Simulation summary

ZnCu2Br4 (space group P-42m), P = 3 GPa / HSE06 / lowest ω_opt(Γ) (< 0 if imaginary): 44.79 cm-1
ScRuRhGa (space group F-43m) / r2SCAN / E_form: -0.77 eV per atom
CdZnAs2O7 (space group Cc) / WC (remark: doubtful: it includes the strain energy of another functional's geometry) / energy relative to the composition-weighted average of Zn2As2O7 and Cd2As2O7 in their C2/c forms: 3.924 meV atom⁻¹
AuAlSnS4 (space group I-4) / optB86b-vdW / me*: 0.19 m_0
FeInPbF6 (space group P3m1) / PBE0 / calculated band gap: 2.91 eV
Mn2SrAs2 (space group P-3m1) / HISS (remark: not the ground state; doubtful: it relaxed to a cell whose proportions differ from the given one's by over 8%) / calculated band gap: 0.56 eV
In2CaO4 (space group P2_1/m) / HSE06 / compression modulus: 105 GPa
Zn2SrBaSiGe (space group P3m1) / PBEsol (remark: doubtful) / direction-averaged ωp: 2.271 eV / ρ × λ parallel to the c axis: 136.3 10⁻¹⁶ Ω m²
MgHgSn2P4 (space group I-4), -0.8% uniaxial strain along [001] / HSE06 / calculated smallest direct gap: 1.306 eV / strain energy: 0.272 meV atom⁻¹ / uniaxial normal stress (compression negative): -0.429 GPa
TaZrHf2Si2 (space group Fmm2) / PBEsol / polycrystalline longitudinal elastic wave velocity vl: 5.398 km/s / polycrystalline transverse sound velocity: 3.242 km/s / Debye temperature ΘD from the average sound velocity: 410.2 K
Ag2Sb2O7 (space group C2/m) / r2SCAN (remark: doubtful: two programs disagree under PBEsol) / unit-cell parameter b: 8.748 Å
Al3In2N4Sb (space group Cm) / r2SCAN-L / density of states within about 0.2 eV of the Fermi energy: 0.160 states/eV per atom
Sn2CdZnP2As2 (space group C2), uniaxially strained by +1% along [001] / r2SCAN / distance from tin to the furthest atom in its first coordination sphere: 2.615 Å / mean transverse normal strain: -0.342 %
Sr2ZrTiO6 (space group C2/m) / r2SCAN / lowest ω_opt(Γ) (< 0 if imaginary): 59.17 cm-1 / mean clamped-ion dielectric constant: 4.838 / zero-frequency electronic refractive index (directional average): 2.200
Ta6O (space group C2/m), biaxially strained by -1.2% in the (001) plane / r2SCAN / average volume per atom: 16.1 Å^3/atom
PbZr2AsTe2 (space group P-4m2) / r2SCAN+rVV10+SOC / average volume per atom: 23.8 Å^3/atom